Simulation summary

DFT (r2SCAN) run on K2NiF4-type dibarium stannate, (110) surface, half a layer of O termination above Ba2SnO2, from the bulk band edges finished: VBM depth below vacuum = 5.86 eV
DFT (r2SCAN) run on Ag3Sn2Si3P6 in I-43m finished: theoretical band gap E_g = 0.36 eV
hybrid DFT (HSE06) run on SrMgCoF6 in P-31c, (10-10) surface, half a layer of Sr2F4 termination above MgCo, from the bulk band edges finished: E_vac − E_CBM = 1.51 eV
r²SCAN with HSE06 band edges run on olivine-type dicalcium germanate, Ge(Ca) center, site 4a at 0 0 0, in the growth that favours it most (remark: further charges may be stable) finished: defect formation energy with E_F halfway between the VBM and CBM = 0.81 eV
hybrid DFT (HSE06) run on zinc-blende ZnSe, interstitial potassium (K(i)) diffusion, +1 charge state (remark: this method missed its lab check) finished: three-dimensional diffusion barrier = 0.67 eV
r²SCAN+rVV10 with HSE06 band edges run on ordered InAs0.25P0.75 in Amm2, v(P) center, site 4d at 0 0.25 0.62, in the growth that favours it most (remark: further charges may be stable) finished: defect formation energy with E_F halfway between the VBM and CBM = 1.75 eV
r²SCAN with HSE06 band edges run on langasite-type La3Ga5SnO14, v(O) center, site 6g at 0.08 0.23 0.76 (remark: further charges may be stable; By its imaginary polar vibration the perfect crystal would distort at 0 K, and these numbers are for the undistorted form) finished: ε(2+/0) − E_v = 3.00 eV, E_c − ε(2+/0) = 2.17 eV
hybrid DFT (HSE06) run on alpha-Al2O3 in R-3c, Mg on Al's site next to Mg on Al's site (remark: the host may rearrange around Mg_Al–Mg_Al(+2); shallow levels aren't counted) finished: maximum stable defect charge q = 2 e
hybrid DFT (HSE06) run on elemental silicon-I, v(Si)–Sb(Si) center finished: association energy ((Sb(Si)–v(Si))¹⁺ from Sb(Si)¹⁺ + v(Si)⁰, isolated defects minus complex) = 0.91 eV, association energy ((Sb(Si)–v(Si))⁰ from Sb(Si)¹⁺ + v(Si)¹⁻, isolated defects minus complex) = 1.43 eV
DFT (r2SCAN) run on TiTa2C3 in Immm, (011) surface, ending in Ti over C and, on the other side, ending in C over Ta, C and Ta finished: mean surface energy γ = 3.17 J m⁻², tensile surface stress averaged over both faces and all in-plane directions = 0.4 N/m
r²SCAN with HSE06 band edges run on KAuS5 in Ibam, interstitial H, in the growth that favours it most finished: defect formation energy with E_F halfway between the VBM and CBM = 1.32 eV
r²SCAN+rVV10 run on ordered Ba0.75Sr0.25S in P4/mmm, (001) surface, BaS termination above SrS, from the bulk band edges finished: VBM depth below vacuum = 4.39 eV
r²SCAN+rVV10 run on Pr2BC in C2/m (remark: 4f levels left out) finished: theoretical monolayer bandgap E_g = 0.00 eV
hybrid DFT (HSE06) run on C4H3KN2O4 in C2/c, (010) surface, O termination above C, from the bulk band edges finished: E_vac − E_CBM = 2.63 eV
DFT (r2SCAN) run on ZnMnS2 in P3m1, (11-20) surface, ZnMnS2 termination above ZnMnS2, from the bulk band edges finished: VBM depth below vacuum = 5.97 eV
hybrid DFT (HSE06) run on dicopper oxide (Cu2O) in Pn-3m, Zn(Cu)–Zn(Cu) center (remark: the host may rearrange around Zn_Cu–Zn_Cu(-1)) finished: magnetic moment (q = -1) = 1 μB